Simulation summary

compound & symmetry & functional & remark & hole effective mass (harmonic mean over directions) [m_e] \\
\hline
MgSnGe$_2$O$_6$ & R3 & r²SCAN+rVV10 & doubtful & 0.853 \\